r2SCAN on HSE06 geometries run on 2H-AlN, molybdenum substituting for aluminum, charge +1, spin 1, about C3v symmetry, nucleus: Al with 4 N at 1.89 to 1.91 Å, 3.22 Å from the atom with the most spin, mean of 3 alike (remark: the isotropic part lacks core polarization) finished: isotropic ²⁷Al hyperfine coupling a = 8.57 MHz, axial ²⁷Al hyperfine coupling b (A∥ = a + 2b) = 0.97 MHz